DFT results

We ran transition-state theory on r2SCAN+rVV10 (no better than guessing on published processes) on the initial uptake of bis(cyclopentadienyl)dihydridomolybdenum after the inhibitor bis(dimethylamino)dimethylsilane (100 Pa; a full layer wherever it stays) on clean (110) surface of molybdenum in comparison with amorphous SiO2 bearing 4.1 OH per square nanometer (precursor partial pressure 10 Pa) (remark: this method missed its lab check on sticking probabilities; first steps on ideal surfaces, not a film's selectivity; one patch of a glass that a learned potential made; the slab has a lower form; this approach missed its lab check on selectivity; uptake on Mo(110) is rough; uptake on SiO2 is rough) and found that its log10 of the uptake rate ratio of Mo(110) to SiO2 at 150 °C is 18.9, its log10 of the uptake rate ratio of Mo(110) to SiO2 at 250 °C is 15.2 and its log10 of the uptake rate ratio of Mo(110) to SiO2 at 350 °C is 12.7.